First-principles data

mBEEF predicts that La2Rh4NiAs3 (C222) has a density of states within about 0.4 eV of the Fermi energy of 0.636 states/eV per atom, a spin polarisation near the Fermi level of -15.62 % and a highest spin magnetic moment among all atomic sites of 0.695 μB. PBEsol predicts that neutral antisite tin on the germanium sublattice (site 5 of 9) in Sn3Ge9Si2 (P1) (28-atom simulation cell) has a density of states within about 0.4 eV of the Fermi energy of 0.065 states/eV per atom. HSE06 gives a neutral indium vacancy (site 1 of 2) in Zn3In2Ge3N8 (Cmm2) (32-atom simulation cell) (remark: doubtful: the cell, or its vacuum, may be too small for this result) a density of states within about 0.4 eV of the Fermi energy of 0.075 states/eV per atom. r2SCAN predicts that S substituting for Se (site 2 of 2) in Y6Ge2SbSe3 (P-1) (1 in 12) has a density of states within about 0.4 eV of the Fermi energy of 0.211 states/eV per atom. r2SCAN+SOC predicts that an antimony atom occupying a bismuth lattice site (9-fold site) in Ba7Bi3O2 (I4/mmm) (1 out of 6) has a density of states within about 0.4 eV of the Fermi energy of 0.458 states/eV per atom. MS-PBEl gives a rhodium atom occupying a titanium lattice site in cubic TiC (1 out of 16) a density of states within about 0.4 eV of the Fermi energy of 0.219 states/eV per atom. r2SCAN-L predicts that Mg3TiNi4 (P4/mmm) has a density of states within about 0.4 eV of the Fermi energy of 0.616 states/eV per atom. r2SCAN gives IrPt3Sb8 (R-3) (remark: doubtful) a density of states within about 0.4 eV of the Fermi energy of 0.392 states/eV per atom. GFN1-xTB (tight binding) gives WMo2VSe8 (Pmm2) (remark: doubtful: it relaxed to a cell whose proportions differ from the given one's by over 8%) a density of states within about 0.4 eV of the Fermi energy of 0.500 states/eV per atom. r2SCAN gives FrAlGe (P4/nmm) (remark: doubtful) a density of states within about 0.4 eV of the Fermi energy of 0.142 states/eV per atom. HSE06 gives a neutral lanthanum vacancy in LaRh2NiGa4 (R-3m) (32-atom simulation cell) a density of states within about 0.4 eV of the Fermi energy of 0.346 states/eV per atom. HSE06 gives a neutral hafnium vacancy in ordered Hf0.5Zr0.5As0.5P0.5 (P-3m1) (32-atom simulation cell) a density of states within about 0.4 eV of the Fermi energy of 0.301 states/eV per atom. r2SCAN predicts that a germanium atom occupying a tin lattice site in CdSn2Te3 (I4/mmm) (1 out of 10) has a density of states within about 0.4 eV of the Fermi energy of 0.175 states/eV per atom. N12 gives a neutral iron vacancy (11-fold site) in Fe3GeTe2 (P63/mmc) (36-atom simulation cell) a density of states within about 0.4 eV of the Fermi energy of 0.898 states/eV per atom, a spin polarisation near the Fermi level of -24.93 %, a total spin magnetic moment of the cell of 34.48 μB and a highest spin magnetic moment among all atomic sites of 2.349 μB. BEEF-vdW gives FrPbSb (C2/m) a density of states within about 0.4 eV of the Fermi energy of 0.222 states/eV per atom. HSE12s predicts that neutral hydrogen at an interstitial site in V13Cr3 (Amm2) (32-atom simulation cell) has a density of states within about 0.4 eV of the Fermi energy of 1.017 states/eV per atom. r2SCAN-L gives a neutral platinum vacancy (next to 8 Al and 2 Cu) in RuPt2CuAl8 (P422) (24-atom simulation cell) a density of states within about 0.4 eV of the Fermi energy of 0.438 states/eV per atom. r2SCAN-L predicts that Y2CuZnAs2O2 (P-4m2) has a density of states within about 0.4 eV of the Fermi energy of 0.218 states/eV per atom. r2SCAN gives a lithium atom occupying a magnesium lattice site in MgZrRuRh (P4mm) (1 out of 8) a density of states within about 0.4 eV of the Fermi energy of 0.468 states/eV per atom. PBEsol gives In substituting for Al in MgZnGaAl2 (I4mm) (1 in 10) a density of states within about 0.4 eV of the Fermi energy of 0.240 states/eV per atom. r2SCAN-L gives a gallium atom occupying a boron lattice site in Mo5B2P (Fmmm) (1 out of 8) a density of states within about 0.4 eV of the Fermi energy of 0.673 states/eV per atom. r2SCAN gives a neutral Au-on-Mg antisite in Mg2Y3Au3Zn (Cm) (27-atom cell) a density of states within about 0.4 eV of the Fermi energy of 0.678 states/eV per atom. PBEsol gives an yttrium atom occupying a barium lattice site in BaNi3 (P63/mmc) (1 out of 8) a density of states within about 0.4 eV of the Fermi energy of 1.125 states/eV per atom. HSE06 gives S substituting for N in PdCu3N (Pm-3m) (1 in 8) a density of states within about 0.4 eV of the Fermi energy of 0.090 states/eV per atom. SOGGA gives neutral antisite tungsten on the tantalum sublattice (12-fold site) in Ta2NbW5 (Pmm2) (32-atom simulation cell) a density of states within about 0.4 eV of the Fermi energy of 0.763 states/eV per atom. PBEsol gives a neutral Pd vacancy (site 3 of 4) in Nb2VPd9 (P4/mmm) (24-atom cell) (remark: doubtful) a density of states within about 0.4 eV of the Fermi energy of 0.959 states/eV per atom. PBEsol predicts that a tantalum atom occupying a cobalt lattice site in L21 TiCo2Al (12.5% Ta doping) has a density of states within about 0.4 eV of the Fermi energy of 0.774 states/eV per atom, a spin polarisation near the Fermi level of 3.73 % and a highest spin magnetic moment among all atomic sites of 0.583 μB. HSE06 predicts that Ru4IrNiAl4 (P4mm) has a density of states within about 0.4 eV of the Fermi energy of 0.498 states/eV per atom. OFR2 predicts that Ba4SrCa2 (R-3m) has a density of states within about 0.4 eV of the Fermi energy of 1.444 states/eV per atom. AM05 gives Ti6GeSi2 (P31m) a density of states within about 0.4 eV of the Fermi energy of 0.711 states/eV per atom. MS0 gives a neutral La vacancy (site 3 of 3) in SrLa3Au4 (P4/mmm) (32-atom cell) a density of states within about 0.4 eV of the Fermi energy of 0.737 states/eV per atom. vdW-DF2 predicts that a neutral rhodium vacancy (5-fold site) in CaRh2Al2 (P4/nmm) (30-atom simulation cell) has a density of states within about 0.4 eV of the Fermi energy of 0.405 states/eV per atom.